- monoclinic HfO2 [P21/c], Sr on Hf's site next to Ta on Hf's site, in its lowest form at each charge: DD-r2SCAN (remark: not checked against measurements) relaxation volume ΔV<sub>rel</sub> of the 0 charge state 8.9 Å^3